Calculated properties

compound  case  theory  average strain perpendicular to the loading direction [%]
2H-Si  -1% strain applied along the [1$\bar{1}$00] axis  PBEsol  0.202